tetragonal Al8Ge (space group I4/mmm), point defect Ga(Al) (next to 11 Al and 1 Ge), 1 out of 24 | SCAN | D(E) averaged from about 0.4 eV below to about 0.4 eV above E_F 0.415 states/eV per atom
monoclinic As2BiLa4Se (space group P2/m), point defect As(Se)^{0}, 32-atom supercell, referenced to the pure elements | GGA-PBEsol | defect formation energy 1.13 eV
monoclinic Ca3Sr4Zn2(010) surface (space group C2/m), 8.5 Å thick film | r²SCAN | work function 2.66 eV
Mg3PtPd2Zn3 (space group P-62m), neutral O interstitial, 27-atom cell, from the pure elements | vdW-DF-cx (remark: doubtful: it includes the strain energy of another functional's geometry) | defect formation energy -2.26 eV
orthorhombic AgCu3Ru2(010) surface (space group Amm2), 5.0 Å thick film | HISS | D(E) averaged from about 0.2 eV below to about 0.2 eV above E_F 0.413 states/eV per atom
thortveitite-type As2Ca2O7, point defect Sn(As), 1 out of 6 | DD-RSH-CAM | calculated energy gap between occupied and unoccupied states 5.801 eV | net spin magnetic moment per cell 1 Bohr magnetons | maximum site-projected spin moment 0.881 Bohr magnetons
orthorhombic NSc2Zn(001) surface (space group Cmcm), 13.3 Å thick film | GAM | D(E) averaged from about 0.2 eV below to about 0.2 eV above E_F 0.768 states/eV per atom
Cu3Au-type Ni3Sn | HSEsol | D(E) averaged from about 0.4 eV below to about 0.4 eV above E_F 0.494 states/eV per atom